Calculated properties

When an O atom (bonded to 4 In; 2.80 Å from the defect) at interstitial H (charge -1; as a hydroxyl; nearest metals Ga at 2.4 Å, In at 2.6 Å, In at 2.7 Å, In at 2.8 Å and In at 3.2 Å) in amorphous In-Ga-Zn oxide (In:Ga:Zn = 4:1:1) is calculated with LAK on r2SCAN geometries (remark: such values missed their lab check; a learned potential made the glass; metals trap two of the electrons, and in HSE06 such forms are almost never as stable as charge +1; includes a lasting rearrangement of the glass), the electric quadrupole coupling constant C_Q of the O-17 nucleus is -2.58 MHz.
When thermal ALD of Ru on Ru(0001) from Ru(C6H6)(tmm), then O2, then H2 (doses: 10 Pa for 2 s then 100 Pa for 10 s then 100 Pa for 10 s, with 5 s purges, tmm: trimethylenemethane) is calculated with a mean-field microkinetic model on RPBE//rev-vdW-DF2 (worse than guessing on published processes) (remark: this model missed its lab check; the model has no sink for the precursor's carbon, so any that stays limits growth; no growth of Ru; that may be false, as this functional puts deposition too far uphill), the net Ru GPC at 200 °C is 0.00 atoms/nm² and the net Ru GPC at 300 °C is 0.00 atoms/nm².
When the reaction Cu(P(CH3)3)Cp(g) + 9/2 [AlH(CH3)2]2(g) → CuAl2(s) + AlCp(g) + 6 Al(CH3)3(g) + P(CH3)3(g) + 9/2 H2(g) is calculated with optB88-vdW//rev-vdW-DF2 (remark: this method missed its lab check, putting depositions too far uphill), the ΔE<sub>rxn</sub> (electronic) is 3.23 eV, the ΔG at 200 °C with each gas at 1 bar is -1.83 eV, the ΔG at 300 °C with each gas at 1 bar is -2.79 eV and the ΔG at 400 °C with each gas at 1 bar is -3.74 eV.
We ran transition-state theory on HSE06-D3(BJ)//r2SCAN+rVV10 on the etch step (*Si)2Si(OH)2 + H2O(g) + H2O(g) → (*Si)Si(OH)3 + *SiH + H2O(g) (H2O breaking the Si-Si back bond, with a second H2O as the proton's relay; once the site has reacted with 1 H2O) on Si(100)-(2×1) surface with every surface dimer terminated by one H per atom (surface unit cell of 1.18 nm²) (remark: r2SCAN+rVV10 missed its lab check on barriers) and found that its log10 of the rate coefficient in s⁻¹ for crossing the activation barrier from the adsorbed state, 25 °C is -12.9, its log10 of the rate coefficient in s⁻¹ for crossing the activation barrier from the adsorbed state, 250 °C is -2.6 and its log10 of the rate coefficient in s⁻¹ for crossing the activation barrier from the adsorbed state, 600 °C is 2.8.
When the reaction N-SiCl3* + NH3 → N-SiCl2(NH2)* + HCl (co-reactant's ligand exchange; following N-H* + SiCl4 → N-SiCl3* + HCl; the grafted Si is bonded to one NH of the surface) on β-Si3N4(0001) with 6.0 NH2 and 6.0 NH per nm² (1.50 nm² cell) is calculated with transition-state theory on ωB97M-V//r2SCAN+rVV10 (remark: r2SCAN+rVV10 missed its lab check on barriers; the products lie above the transition state), the log₁₀ of the rate of crossing the barrier from the gas, per free site, in s⁻¹, at p = 1 Torr and T = 100 °C is -2.8, the log₁₀ of the rate of crossing the barrier from the gas, per free site, in s⁻¹, at p = 1 Torr and T = 200 °C is -2.0, the log₁₀ of the rate of crossing the barrier from the gas, per free site, in s⁻¹, at p = 1 Torr and T = 300 °C is -1.4, the log₁₀ of the rate of crossing the barrier from the gas, per free site, in s⁻¹, at p = 1 Torr and T = 400 °C is -1.0, the lg(k/s⁻¹), adsorbed state → TS, at 100 °C is 6.1 and the lg(k/s⁻¹), adsorbed state → TS, at 200 °C is 7.5.
When an O atom (bonded to 2 Si at 1.62 Å with an angle of 152°; 2.0 Å from the defect's centre; 0.1 Å into the amorphous SiO2 from the interface) at a Si dangling bond (backed by two Si and one O) with added F (charge 0; 0.2 Å into the Si from the interface) in a stack of model 3 of the SiO<sub>2</sub>/Si(001) interface is calculated with PBEsol ΔSCF on HSE06 geometries (remark: atoms' shifts narrowly missed their lab check; one small model of the interface), the O 1s binding energy shift with respect to the same atom without the defect is 0.19 eV, the initial-state term of ΔE<sub>B</sub>(O 1s) relative to the same atom in the defect-free model is 0.17 eV and the contribution of final-state screening to the oxygen 1s XPS shift compared with the same atom without the defect is 0.02 eV.
We ran ωB97M-V//ωB97X-D3(BJ) on the Ga⁺ + NH<sub>2</sub> dissociation channel of gaseous Ga(NH<sub>2</sub>)⁺ (remark: not checked against measurements) and found that its dissociation energy D_0 is 1.08 eV.
We ran r2SCAN + transition-state theory on an interstitial H2 molecule in amorphous In-Ga-Zn oxide (In:Ga:Zn = 4:2:3) (mean over sites beside voids) (remark: a learned potential made the glass; not checked against measurements) and found that its log10 of the per-second rate of H<sub>2</sub> relocation over the lowest barrier, 0 charge state, 100 °C is -7.9, its log10 of the per-second rate of H<sub>2</sub> relocation over the lowest barrier, 0 charge state, 250 °C is -2.0 and its log10 of the per-second rate of H<sub>2</sub> relocation over the lowest barrier, 0 charge state, 400 °C is 1.2.
When BF<sub>2</sub> on the (211) surface of iridium is calculated with optB88-vdW//rev-vdW-DF2 (remark: the same calculation in rev-vdW-DF2 missed its lab check), the formation energy relative to HF(g), BH<sub>3</sub>(g) and H<sub>2</sub>(g) is -3.99 eV.
We ran transition-state theory on HSE06-D3(BJ)//r2SCAN+rVV10 on tricarbonyl(trimethylenemethane)ruthenium adsorbed on amorphous Ta<sub>2</sub>O<sub>5</sub> surface bearing 4.7 OH groups per nm² (supercell area 1.27 nm², p<sub>gas</sub> = 10 Pa) (remark: not checked against measurements; one patch of a glass that a learned potential made; the slab has a lower form) and found that its log10(equilibrium coverage) of the molecularly adsorbed species at 250 °C, as a fraction of sites and with reactions neglected is -3.6.
When a Zn atom (neighbours O at 1.82 and 1.97 Å; nearest metal Ga at 2.58 Å; 1.52 Å from the defect) with the most spin in its sphere at an O vacancy (charge +1; the missing O was bonded to 1 Ga and 2 Zn; nearest metals Zn at 1.5 Å, Ga at 2.0 Å, Zn at 2.8 Å, Ga at 3.0 Å and Zn at 3.1 Å) in amorphous ternary oxide containing gallium and zinc in a mole ratio of 2 to 1 is calculated with LAK on r2SCAN geometries (remark: not checked against measurements; a learned potential made the glass; the isotropic part lacks core polarization; this form is never the stable one in HSE06), the isotropic ⁶⁷Zn hyperfine coupling constant is 389 MHz, the smallest-magnitude principal value of the ⁶⁷Zn hyperfine tensor is 374 MHz, the ⁶⁷Zn hyperfine principal value (intermediate in magnitude) is 381 MHz and the principal ⁶⁷Zn hyperfine coupling constant of largest magnitude is 412 MHz.
We ran PBE0-D3(BJ)/SMD//B3LYP-D4 on the aqueous reaction H2O + GeH(GeH3)2(SiH3) → H2 + Ge(OH)(GeH3)2(SiH3) (undissociated molecules at 1 mol/L in pure water, no explicit solvent) (remark: checked against only a few measurements) and found that its ΔG at 25 °C is 17.0 kJ mol⁻¹.